DFT (PBEsol) run on OH-terminated α-cristobalite SiO2(101) with 4.9 single Si-OH groups per nm², band of the rock of CH2 bonded to C and N (mixed with the rock of CH3 bonded to C; one mode per cell) at the reacting site before the step O-Hf(NEtMe)(OH)2* + H2O → O-Hf(OH)3* + HNEtMe (earlier: Hf(NEtMe)4 binds at O-H and loses NEtMe as HNEtMe, then H2O replaces the grafted group's NEtMe with OH, releasing HNEtMe (twice)), 1.6 nm² supercell (remark: such values missed their lab check in r2SCAN+rVV10) finished: ν̃_harm = 762 cm⁻¹
r²SCAN + T-matrix and Boltzmann transport run on ZnInGaO4 in R3m, selenium on the oxygen site, 1×10²⁰ cm⁻³ neutral defects on Ga1Zn3-coordinated oxygen sites of the ordered structure (remark: this method missed its lab check; the real, disordered material conducts heat much less well) finished: average phonon-defect scattering rate at 0.5 THz due to force-constant changes only = 0.0059 ns⁻¹, average phonon-defect scattering rate at 1.5 THz due to force-constant changes only = 1.4 ns⁻¹